## Al4GeO8 (#12)
LDA results
hole mass (harmonic mean over directions): 5.127 m_e

## Li2NbTaO6 (R3)
LDA results
remark: doubtful
hole mass (harmonic mean over directions): 1.691 m_e

## ordered Ba0.5Sr0.5HfO3 (#123)
PBE results
remark: doubtful
hole mass (harmonic mean over directions): 1.139 m_e

## SrCaPCl (P4/mmm)
rSCAN results
hole mass (harmonic mean over directions): 0.213 m_e

## BaMoS4 (I41/a)
r²SCAN results
hole mass (harmonic mean over directions): 1.282 m_e

## PbCaSn2O6 (#123)
PBE results
remark: doubtful
hole mass (harmonic mean over directions): 1.597 m_e

## ordered In0.75Ga0.25P0.25As0.75 (#25), -3% biaxial strain parallel to (001), zero out-of-plane strain
PBEsol results
remark: doubtful: the gap is so narrow that the bands may be inverted
hole mass (harmonic mean over directions): 0.046 m_e

## gallium tantalate (#36), ε_biax = -2% in the (010) plane
PBE results
remark: doubtful
hole mass (harmonic mean over directions): 1.378 m_e

## sodium hexafluoroantimonate (#225), uniaxial strain ∥ [110]: -0.8%
PBE results
remark: doubtful
hole mass (harmonic mean over directions): 5.271 m_e

## ordered Ge0.3Si0.7 (#44)
PBEsol results
hole mass (harmonic mean over directions): 0.174 m_e

## Si2GeO6 (#21), ε_biax = -1% in the (001) plane
r²SCAN results
remark: doubtful
hole mass (harmonic mean over directions): 2.633 m_e

## Ba2TiZrO6 (P4/mmm)
r2SCAN+rVV10 results
remark: doubtful
hole mass (harmonic mean over directions): 1.345 m_e

## double perovskite MgBa2TeO6
LDA (VWN) results
remark: doubtful
hole mass (harmonic mean over directions): 1.266 m_e

## SnPtS4 (P-3m1)
r2SCAN+rVV10 results
hole mass (harmonic mean over directions): 1.172 m_e

## ordered Hf0.5Zr0.5Sn2S6, isolated sheet
PBE results
hole mass (harmonic mean over directions): 0.390 m_e

## yttrium orthoaluminate (#155)
LDA results
remark: doubtful
hole mass (harmonic mean over directions): 1.652 m_e

## SbBiSe2Te (R3m)
SCAN results
remark: doubtful: the gap is so narrow that the bands may be inverted
hole mass (harmonic mean over directions): 0.116 m_e

## Zn3Ga2O6 (#160)
LDA results
hole mass (harmonic mean over directions): 0.844 m_e

## ordered Mg0.25Zn0.75O (#8), uniaxial strain ∥ [001]: +1%
PBE+D3(BJ) results
hole mass (harmonic mean over directions): 0.653 m_e

## Li2CdSiO4 (C2/m)
PBEsol results
hole mass (harmonic mean over directions): 1.276 m_e

## ordered Sn0.1Si0.4Ge0.5 (#44), +1.5% [001]/[100] shear strain
PBE results
remark: doubtful: the gap is so narrow that the bands may be inverted
hole mass (harmonic mean over directions): 0.097 m_e

## InGa2AlO6 (R3), -1.2% biaxial strain in the (0001) plane
PBEsol results
remark: doubtful
hole mass (harmonic mean over directions): 2.206 m_e

## ordered Hf0.25Zr0.75O2 (#1)
r²SCAN results
remark: doubtful
hole mass (harmonic mean over directions): 2.613 m_e

## SnSi6C7 (#160), P = 8 GPa
GFN1-xTB (tight binding) results
hole mass (harmonic mean over directions): 1.243 m_e